ReW₃ [No. 10] was studied in PBEsol, where its mean separation ⟨d⟩ between rhenium and its 8 closest neighbors equals 2.717 Å.